Simulation summary

LDA run on GaBN2 (P3m1, #156), (0001) in-plane biaxial strain of -1% finished: V/N = 8.3 A^3/atom
HSE06 run on MgPd2 (Pnma) finished: ΔHf = -0.76 eV per atom
r²SCAN run on Mg2Zn2CdSe4Te (Cm), R3m order with 40% unlike pairs finished: V/N = 26.7 A^3/atom
EAM (force field) run on Fe2Pt3Ni2 (Cm, #8), -3% biaxial strain parallel to (010), zero out-of-plane strain finished: strain-induced change in total energy = 31.64 meV/atom, ⟨σ∥⟩ (tension positive) = -14.67 GPa
HSE06 run on YAuOS (Cmme) finished: lattice parameter along the a axis = 5.575 Å, lattice parameter b = 5.604 Å, c-axis lattice parameter = 9.034 Å, mass density = 7.858 g/cm³, mean NN distance = 2.317 Å, shortest Y–neighbor distance in the first coordination shell = 2.249 Å
r²SCAN run on Cd4S3Se (Pm, #6) finished: calculated energy band gap = 1.38 eV
EAM (force field) run on ZrPt7 (I4/mmm, #139) finished: elastic stiffness constant C44 = 33.27 GPa, Poisson's ratio (Hill) = 0.431, isotropic aggregate VP = 3.504 km s⁻¹, shear sound speed (polycrystalline) = 1.219 km s⁻¹, θD from the mean sound velocity = 163.3 K
HSE06 run on Sn3HfO8 (C222, #21), in the Sn3GeO8 lattice finished: electron effective mass m* = 0.36 m_0
vdW-DF-C09 run on BaCu2InSe3S (Cm, #8), -1.5% [010] uniaxial strain finished: N(E) within ~0.2 eV of EF = 0.400 states/eV per atom
MS0 run on MnB2 (P6/mmm, #191) finished: N(E) within ~0.4 eV of EF = 0.155 states/eV per atom, largest atomic spin magnetic moment = 2.951 μ_B [observed: ordered moment = 2.6 μB (for Mn, 77 K)]
GFN1-xTB (tight binding) run on CTi2 (P-3m1) finished: compression modulus = 208 GPa
HSE06 run on SnPtS4 (P2/m) (remark: doubtful: it includes the strain energy of another functional's geometry) finished: ΔHf = -0.45 eV per atom
PBEsol run on BiSbTe3, 2D sheet, +4% uniaxial strain along the shortest lattice vector finished: electron effective mass m* = 0.09 m_0
AM05 run on MgZnPt6 (Fm-3m), -0.8% biaxial strain in the (111) plane finished: calculated energy band gap = 0.00 eV
HSEsol run on Zr4V5 (I4/mmm, #139), AFM stacking of FM (001) layers finished: net magnetic moment μ = 0.00 Bohr magnetons per atom
HSE06 run on LuZn2 (P6/mmm, #191) finished: ΔHf = -0.37 eV per atom
r²SCAN run on Ba2Ag2ZnO2S2 (I4/mmm) finished: ΔHf = -1.61 eV per atom
r²SCAN run on KIn3P2Te2 (P-4m2) finished: frequency of the lowest Γ-point optical mode (negative values denote imaginary frequencies) = 14.78 cm-1
PBEsol run on SnAs2Se2Te2 (I-4m2) (remark: doubtful) finished: N(E) within ~0.2 eV of EF = 0.352 states/eV per atom
HSE06 run on BeCu3Te4 (P-43m, #215) (remark: without LO-TO splitting) finished: highest-frequency Γ mode without LO–TO splitting = 475 cm-1
B1WC run on NiNa2Mn2O6 (R3), on the lattice of NiAg2Mn2O6 finished: net magnetic moment μ = 0.18 Bohr magnetons per atom
r²SCAN run on V2Mn2C3 (C2/m) finished: mass density = 5.889 g/cm³, mean NN distance = 1.997 Å, lattice parameter along the a axis = 9.747 Å, lattice parameter b = 2.925 Å, c-axis lattice parameter = 4.984 Å, conventional unit-cell parameter β = 100.5 degrees
HSE06 run on Sc5SiTe4 (I4/m, #87), (001) in-plane biaxial strain of +1.5% finished: calculated energy band gap = 0.00 eV
DD-RSH-CAM run on B1 GaN, (110) in-plane biaxial strain of -1.5% finished: calculated Eg^dir = 4.498 eV [observed: unstrained GaN (P63mc): band gap = 3.39 eV (bulk)]